## non-crystalline TiB2, no spin polarization, coordination shell cut off at Σr_cov + 0.45 Å
DFT-r2SCAN results
remark: a learned potential made the glass
average B–B bond length: 1.78 Å
⟨d(B–Ti)⟩: 2.41 Å
average Ti–Ti bond length: 3.10 Å